Simulation summary

Compound; Case; Theory; Remark; Core-level Zr 3d5/2 binding-energy shift (relative to the substrate's own line) [eV]
bare monoclinic ZrO2(-111); "surface Zr atom (bonded to 6 O, and to O of the adsorbate; 1.4 Å below the adsorbate-free surface's top heavy atom; one of 3 alike) beside intact adsorbed dicobalt hexacarbonyl tert-butylacetylene, coverage 0.75 per nm²"; PBEsol ΔSCF on r2SCAN+rVV10 geometries; "its lab check passed, but had no case like this; at best metastable, as a reacted form is lower; less sure, as electrons probably drifted into a level that the hole pulls down; less sure for a transition metal in a compound"; 0.04